ordered BeZn₂SeTe₀.₅S₁.₅ (#8) was studied in DFT (r2SCAN), where its hole mass (harmonic mean over directions) equals 0.371 m_e, its highest zone-centre vibration of the computed cell equals 526.0 cm⁻¹ and its energy of mixing from BeZn2SeTe2 and BeZn2SeS2 in the P3m1 structure equals 5.179 meV/atom. NaPZn (#187) was studied in MACE-MPA-0+D3(BJ) (machine-learned potential), where its volume equals 20 Å³ per atom. Within rVV10, Pb₃Te₄ (#166) is found to have a formation energy of -0.2 eV per atom. Zr2HfC2N (P-3m1) was studied in OFR2, where its formation energy equals -1.4 eV per atom. YCoAl5 (P4/mmm) (+3% uniaxial strain along [100]) was studied in DFT (r2SCAN) (remark: without LO-TO splitting), where its highest zone-center phonon frequency equals 399 cm⁻¹. LaLuScAu3 (I4/mmm) was studied in r²SCAN+SOC, where its density of states within about 0.4 eV of the Fermi level equals 0.703 states/eV per atom. Within DFT-PBEsol, As₂CdP₂PbSr₄ (#6) is found to have a lowest optical phonon at the zone centre (negative if imaginary) of 37.87 cm⁻¹. CuPd₂Zn (#225) (biaxial ε∥ = +0.8%, (110) plane) was studied in HSE03, where its lowest optical phonon at the zone centre (negative if imaginary) equals 147.5 cm⁻¹. Within MACE-MPA-0 (machine-learned potential), Ag₂O₃ (silver sesquioxide) (#43) (-3% equibiaxial strain in (100), other strain components zero) is found to have a lowest optical phonon at the zone centre (negative if imaginary) of 76.46 cm⁻¹. Au₄PdY (#216) was studied in DFT-PBEsol, where its density of states within about 0.2 eV of the Fermi level equals 0.528 states/eV per atom, its shear modulus (Hill average) equals 47.95 GPa, its Young's modulus (Hill average) equals 129.8 GPa, its elastic constant C11 equals 200.5 GPa, its elastic constant C12 equals 122.0 GPa and its elastic constant C44 equals 54.81 GPa. tetragonal BaO2 (I4/mmm) (+4.5% shear strain between [001] and [110]) was studied in DFT (r2SCAN), where its lowest optical phonon at the zone centre (negative if imaginary) equals 168.9 cm⁻¹. Within r²SCAN+rVV10, Al₂BaBi₂O₇ (#155) is found to have a hole mass (harmonic mean over directions) of 1.728 m_e.